When Al₇Mg₃O₂₂Si₄ (Amm2) is calculated with DFT-r2SCAN, the magnetic polarization J is 0.031 T.